CaMgS2 [R-3m]
functional: r2SCAN
bulk modulus: 70 GPa